{"formula": "potassium strontium oxide K5Sr2O2", "sg": "P4/mmm", "xc": "time-dependent r²SCAN", "main EELS peak energy (TDDFT) [eV]": 2.8}
{"formula": "Be2Si8C9", "sg": "P-4m2", "xc": "time-dependent LDA", "main EELS peak energy (TDDFT) [eV]": 22.4}
{"formula": "diindium trisulfide (In2S3)", "sg": "I4_1/amd", "xc": "time-dependent r²SCAN", "main EELS peak energy (TDDFT) [eV]": 16.5}
{"formula": "LiAlSiS4", "sg": "I-4", "xc": "time-dependent LDA", "main EELS peak energy (TDDFT) [eV]": 18.7}
{"formula": "wurtzite-derived BeCN2", "xc": "time-dependent r²SCAN", "main EELS peak energy (TDDFT) [eV]": 30.5}
{"formula": "C14 SrMg2", "xc": "time-dependent r²SCAN", "main EELS peak energy (TDDFT) [eV]": 9.9}
{"formula": "Mo5Si3C", "sg": "P6_3/mcm", "xc": "time-dependent r²SCAN", "main EELS peak energy (TDDFT) [eV]": 23.4}
{"formula": "rhenium iridium boride Re2IrB6", "sg": "P-62m", "xc": "time-dependent r²SCAN", "main EELS peak energy (TDDFT) [eV]": 27.6}